Calculated properties

Within HSE06 on r2SCAN geometries, an In atom (neighbours O at 2.04, 2.09, 2.10 and 2.10 Å; nearest metal Zn at 3.21 Å; 4.87 Å from the defect) at an O vacancy (charge +1; the missing O was bonded to 1 Ga and 2 Zn; nearest metals Ga at 1.9 Å, Zn at 2.3 Å, Zn at 2.3 Å, Zn at 3.1 Å and In at 3.7 Å) in underdense amorphous InGaZnO4 of density 5.24 g/cm³ (remark: not checked against measurements; a learned potential made the glass; this method's Ga and In couplings were 30 to 70% too small in two measured radicals; the isotropic part lacks core polarization; this form is never the stable one in HSE06) is found to have a Fermi contact term for ¹¹⁵In of 40.8 MHz, a ¹¹⁵In A-tensor principal value (smallest by absolute value) of 40.0 MHz, a principal ¹¹⁵In hyperfine coupling constant of intermediate magnitude of 40.3 MHz and an A_max(¹¹⁵In) (hyperfine principal value of largest magnitude) of 42.0 MHz.